DFT results

crystal  case  functional  remark  log10 uptake-rate ratio, Mo(110) over SiO2, at 400 °C (lower bound)  log10 uptake-rate ratio, Mo(110) over SiO2, at 550 °C (lower bound)  maximum log10 ratio of uptake rates, Mo(110) over SiO2, at 400 °C (upper bound)  maximum log10 ratio of uptake rates, Mo(110) over SiO2, at 550 °C (upper bound)
bare Mo(110) vs. a-SiO2 (4.1 OH/nm²)  initial uptake of MoCl5 after the inhibitor butanal (100 Pa; a full layer wherever it stays), precursor pressure of 10 Pa  transition-state theory on rev-vdW-DF2//r²SCAN+rVV10 (no better than guessing on published processes)  this method missed its lab check on sticking probabilities; first steps on ideal surfaces, not a film's selectivity; one patch of a glass that a learned potential made; the limits are for a further step that takes 1 s or no time; the slab has a lower form; this approach missed its lab check on selectivity; uptake on Mo(110) is rough; uptake on SiO2 may be too low  -6.5  -7.8  -2.8  -2.4